Calculated properties

Q: What does MACE-MPA-0 (machine-learned potential) give for bct Si (I4/mmm)?
A: The Hill shear modulus is 32.84 GPa, the Young's modulus (Voigt–Reuss–Hill average) is 86.49 GPa, the stiffness matrix element C11 is 112.4 GPa, the stiffness matrix element C12 is 56.38 GPa, the stiffness matrix element C13 is 52.82 GPa and the stiffness matrix element C33 is 169.1 GPa.
In experiments on Si (Fd-3m), the shear modulus is 66.2 GPa and the Young's modulus is 169 GPa (single crystal, bulk crystal).

Q: What does SevenNet-0 (machine-learned potential) give for Co4 Hf1 Si4 Zr1 (Cmmm)?
A: The bulk modulus B is 174 GPa.

Task: estimate the DFT (PBE) result for Al1 Cu1 (R-3m) (remark: doubtful: the k-mesh, or the interpolation on it, may be too coarse).
Answer: density of states within about 0.4 eV of the Fermi energy 0.319 states/eV per atom

Q: What does DFT (PBEsol) give for a (111)-oriented silver surface (9.4-Å-thick slab)?
A: The average nearest-neighbour interatomic distance is 2.847 Å, the slab thickness d between the centres of the outermost atoms is 6.971 Å and the shortest interatomic distance d_min is 2.847 Å.

Task: estimate the HSEsol result for a substitutional Cs impurity at the Ba site (CsBa) in Ba2 O6 Ru1 Zr1 (P4/mmm) (site fraction 1/8) (remark: doubtful).
Answer: total magnetic moment per cell 9.223 μB

Q: What does r2SCAN meta-GGA give for a (11-20) slab of Ga1 In1 Li3 (~9 Å thick, outermost In replaced by Hg)?
A: The density of states within about 0.2 eV of the Fermi energy is 0.343 states/eV per atom.

Q: What does MACE-MPA-0+D3(BJ) (machine-learned potential) give for the (010) surface of SrCa3O4 (C2/m) (3.4 Å film)?
A: The surface energy per unit area is 1.4 J m-2.

Task: estimate the DFT (PBE) result for a (11-20)-oriented indium nitride surface (7.2-Å-thick slab).
Answer: electron affinity (EA) 4.8 eV
In the lab, InN (P63mc) shows an electron affinity of 5.7 eV.

Q: What does DFT-LDA give for a sheet of Fe4Se3S (remark: doubtful)?
A: The workfunction is 4.3 eV.

Task: estimate the rev-vdW-DF2 result for a two-dimensional (2D) nanosheet of Al1 I2 Pd4 Ru1 (I4/mmm) (layer number N = 1).
Answer: density of states within about 0.2 eV of the Fermi energy 0.784 states/eV per atom

Q: What does r2SCAN meta-GGA give for a substitutional Zn impurity at the Pd site (ZnPd) (12-fold site) in As1 Cd1 Pd5 (P4/mmm) (20% Zn substitution)?
A: The density of states within about 0.4 eV of the Fermi energy is 0.334 states/eV per atom.

Task: estimate the optB88-vdW result for As2 Hf3 S3 (P-62m) (remark: doubtful: the average over energy may be far from the value at the Fermi level itself, and can even change the other way).
Answer: density of states within about 0.4 eV of the Fermi energy 0.177 states/eV per atom

Task: estimate the DFT (PBE) result for PbS (I4/mmm) (under +2.25% of biaxial strain in the (001) plane).
Answer: lattice parameter a 4.338 Å and c 5.969 Å

Task: estimate the DFT (PBEsol) result for Li3InCo2O6 (C2/m).
Answer: heat of formation -1.6 eV/atom

Q: What does DFT (PBEsol) give for a (001)-oriented N3 Ti2 Zr1 surface (Immm) (9.2-Å-thick slab)?
A: The workfunction is 3.4 eV.

Q: What does mBJ give for a substitutional In impurity at the Si site (InSi) (site 2 of 2) in ordered Si2.5Ge0.5N4 (I-4) (20% In substitution)?
A: The total magnetic moment per cell is 1 μB and the maximum site-projected spin moment is 0.151 μB.

Q: What does HSE06@PBE give for bismuth oxysulfide (I4/mmm)?
A: The theoretical band gap Eg is 1.5 eV.

Q: What does DFT (PBE) give for a (11-20)-oriented delafossite PdCoO2 surface (5.6-Å-thick slab) (remark: doubtful: it includes the strain energy of another functional's geometry)?
A: The surface energy per unit area is 1.4 J m-2.

Task: estimate the DFT (PBEsol) result for Al1 Au1 Ni2 Sb2 (R3m).
Answer: density of states within about 0.4 eV of the Fermi energy 0.408 states/eV per atom

Q: What does DFT (PBEsol) give for FeCrSi2 (P21)?
A: The shortest interatomic distance d_min is 2.233 Å.

Q: What does rigid-ion Morse (force field) give for SnSiO4 (P21) (remark: doubtful: it relaxed to a cell whose proportions differ from the given one's by over 8%)?
A: The bulk modulus B is 23 GPa.

Task: estimate the DFT (PBEsol) result for Li substituting for Ag in AgO (P42/mmc) (12.5% Li).
Answer: c 5.458 Å, mean distance between the dopant and its 4 nearest neighbours 2.091 Å and relative change in mean atomic volume -3.702 %

Q: What does DFT (PBE) give for the (001) surface of RuIr (Pmmn) (9.5 Å film)?
A: The workfunction is 4.8 eV.

Q: What does EAM (force field) give for the (111) surface of Pd (Fm-3m) (4.5 Å film)?
A: The surface energy per unit area is 1.5 J m-2.
Experiment gives Pd (fcc, Fm-3m) a mean surface energy of 2.1 J/m².

Task: estimate the PET-OMAD-S (machine-learned potential) result for a (001)-oriented cesium tetrabromoaluminate surface (Pnma) (10.3-Å-thick slab).
Answer: surface energy per unit area 0.0 J m-2

Q: What does DFT (PBEsol) give for the (010) surface of LaY3O6 (Cm) (7.3 Å film)?
A: The average nearest-neighbour interatomic distance is 2.193 Å, the slab thickness d between the centres of the outermost atoms is 6.481 Å and the shortest interatomic distance d_min is 2.082 Å.

Task: estimate the DFT (PBE) result for a (010)-oriented Mn1 O4 Ru1 surface (Cmmm) (9.6-Å-thick slab) (remark: doubtful: the cells may be in different spin or electronic states, so their differences needn't come from the stated change).
Answer: density of states within about 0.2 eV of the Fermi energy 0.593 states/eV per atom and spin polarisation in the vicinity of the Fermi level 16.07 %

Task: estimate the DFT (PBE) result for the (010) surface of IrPtSi2 (Pmc21) (6.1 Å film).
Answer: density of states within about 0.2 eV of the Fermi energy 0.436 states/eV per atom

Q: What does DFT (PBE) give for a neutral vacant Ge site (VGe) in Ca1 Ga1 Ge1 (P63/mmc) (36-atom supercell, referenced to the pure elements) (remark: doubtful: it includes the strain energy of another functional's geometry)?
A: The E_f is 1.3 eV.

Q: What does HSE06 hybrid DFT give for a (11-20)-oriented Pb1 S1 Se1 Sn1 surface (R3m) (8.4-Å-thick slab)?
A: The electron affinity (EA) is 3.3 eV.

Q: What does DFT-LDA give for a (10-10)-oriented wurtzite zinc selenide surface (P63mc) (10.3-Å-thick slab)?
A: The surface energy per unit area is 0.5 J m-2.
When ZnSe (F-43m) is measured, the surface energy is 0.6 J/m² ((110) face, fracture energy, fracture experiments).

Task: estimate the DFT (PBE) result for KNa3In2Al2 (P-4m2).
Answer: density of states within about 0.4 eV of the Fermi energy 0.220 states/eV per atom